DFT results

PbZrO3(001)/Ge(110) junction by r2SCAN+rVV10 → work of separation 0.92 J/m², shortest distance across 1.88 Å, interface dipole -1.43 eV
V2GaC(10-10)/InAs(110) junction by r2SCAN+rVV10 → shortest distance across 2.49 Å, interface dipole -0.04 eV
MgPdF6(01-12)/HfO2(010) (Pbca) junction by r2SCAN+rVV10 → work of separation 1.43 J/m², shortest distance across 2.01 Å, interface dipole 0.70 eV
P63/mmc InSe(0001) on Fm-3m CeO2(111) by r2SCAN+rVV10 with HSE06 band edges → valence offset (film less substrate) 1.23 eV, conduction offset (film less substrate) -1.12 eV